{"formula": "(201) Zr2NbSi2 surface", "sg": "P4/mbm", "xc": "r2SCAN", "E_vac − E_F [eV]": 4.1}
{"formula": "Ag7CuGa8Se8S8", "sg": "P1", "xc": "r²SCANh", "calculated VBM–CBM gap [eV]": 1.8}
{"formula": "TiS3", "sg": "P2_1/m", "xc": "HSE06", "calculated minimum direct band gap [eV]": 1.10, "measured": "band gap 1.3 eV"}
{"formula": "SrGaGeH", "sg": "P3m1", "xc": "r2SCAN", "calculated VBM–CBM gap [eV]": 0.8}
{"formula": "SrNb2O4", "sg": "Pbcm", "xc": "r2SCAN", "bulk modulus B_0 [GPa]": 160}
{"formula": "Zr7Pd3", "sg": "P4/mmm", "case": "(111) surface", "xc": "r2SCAN", "E_vac − E_F [eV]": 3.7}
{"formula": "(20-1) KFeTi3O8 surface", "sg": "Cm", "xc": "r²SCAN+U", "E_ads (H2O, metal/metalloid ion site) [eV]": -0.84, "E_ads (NH3, metal/metalloid ion site) [eV]": -0.55, "relative energy of adsorption ΔE_ad(H2O) − ΔE_ad(NH3) at a surface metal or metalloid ion [eV]": -0.29}
{"formula": "NdPdSn", "sg": "Pnma", "xc": "r2SCAN", "average volume per atom [Å³/atom]": 24}
{"formula": "Ge4SeS3", "sg": "P-1", "case": "Bi_Ge center", "xc": "the study of a defect (r²SCAN+rVV10, against HSE06's band edges)", "defect formation energy (DFE) with E_F at the center of the band gap, under defect-favoring growth conditions [eV]": 0.71}
{"formula": "GaGeO3", "sg": "P-31m", "xc": "r2SCAN", "electronic dielectric permittivity ε_el (r2SCAN meta-GGA)": 3.71}
{"formula": "SrMg5Ge2", "sg": "Immm", "case": "H_i center", "xc": "r2SCAN", "binding energy E_b of one inserted H atom [eV]": 0.23, "ΔV on adding one H atom [Å3]": 1.1, "change in the cell's net magnetic moment due to a single hydrogen interstitial [μ_B]": 0.00}
{"formula": "Ga8As7P", "sg": "F-43m", "xc": "HSE06", "calculated VBM–CBM gap [eV]": 1.5}
{"formula": "(0001) 1T-PtS2 surface", "xc": "r²SCAN+D4", "ionisation energy [eV]": 5.9}
{"formula": "KSrP", "sg": "Pnma", "xc": "HSE06", "energy cost of the most favourable interchange of two atoms of different species [eV]": 0.65}
{"formula": "YTi7Si8O28", "sg": "C2", "xc": "HSE06", "calculated VBM–CBM gap [eV]": 2.9}
{"formula": "MgZrN2", "sg": "I4_1/amd", "xc": "r²SCAN+rVV10", "elongation of the equilibrium morphology": 1, "equilibrium crystal shape (ECS) flatness": 1.007, "percentage of total facet area from the dominant form in the equilibrium morphology [%]": 39, "Wulff-shape surface energy Σγ_hkl A_hkl/ΣA_hkl [J m-2]": 1.58, "formation energy of a 5-nanometer particle [eV per atom]": -1.514, "particle sphericity from the Wulff construction": 0.85}
{"formula": "Sc2RuAg", "sg": "Fm-3m", "xc": "r²SCAN+rVV10", "calculated VBM–CBM gap [eV]": 0.0}
{"formula": "Sc3SiS2", "sg": "C2/m", "xc": "r²SCAN+rVV10", "average volume per atom [Å³/atom]": 19}
{"formula": "AsIO5", "sg": "Cc", "case": "Sn_As center", "xc": "r²SCAN, against HSE06's band edges", "acceptor level position above E_v [eV]": 0.96, "depth ΔE of the deepest defect level from the closer of E_c and E_v [eV]": 0.96}
{"formula": "BaBiO2Cl", "sg": "Cmcm", "xc": "r²SCAN+rVV10", "average volume per atom [Å³/atom]": 22}
{"formula": "Ca3Ga3Al", "sg": "Imm2", "xc": "r2SCAN", "net magnetization [μB per atom]": 0.0}
{"formula": "Ba2PtSi3", "sg": "Fmmm", "xc": "r2SCAN", "bulk modulus B_0 [GPa]": 66}
{"formula": "Zr6C2O", "sg": "Pnnm", "xc": "r2SCAN", "bulk modulus B_0 [GPa]": 152}
{"formula": "Lu2GeO5", "sg": "C2/c", "xc": "r²SCAN+rVV10", "average volume per atom [Å³/atom]": 13}
{"formula": "(010) Li2NbOF5 surface", "sg": "Cm", "case": "atoms: as cut, against: InP", "xc": "r²SCAN+rVV10", "VBM depth below vacuum (semi-local functional) [eV]": 7.62, "semilocal EA [eV]": 2.85}
{"formula": "MgMnN2", "sg": "R-3m", "case": "neutral Va_N center, N-rich conditions", "xc": "r²SCAN+rVV10", "formation energy E_f [eV]": 2.0}
{"formula": "Co6Ga5Ge", "sg": "Cmmm", "xc": "r2SCAN", "average volume per atom [Å³/atom]": 12}
{"formula": "Y6BiS3", "sg": "P21/m", "xc": "r²SCANh", "remark": "the magnetic order is undecided", "highest magnetic moment on any atom [μ_B]": 0.15, "magnetic polarization J [T]": 0.06}
{"formula": "Ba3Lu2O6", "sg": "I4/mmm", "xc": "HSE06", "calculated minimum direct band gap [eV]": 3.89, "calculated density [g/cc]": 7.18, "formation energy with respect to competing phases [meV per atom]": 21}
{"formula": "Rh3Sn4", "sg": "Pnma", "xc": "r2SCAN", "E_f [eV per atom]": -0.4}
{"formula": "Ni11Ge2Te4", "sg": "P4mm", "xc": "r²SCAN+rVV10", "shear modulus [GPa]": 40, "elastic modulus (E) [GPa]": 100}
{"formula": "SrZrSi2O7", "sg": "P2_1/c", "xc": "r²SCAN+U ΔSCF, scaled to measurement", "estimated lowest 4f→5d absorption energy of Ce³⁺ [eV]": 4.18}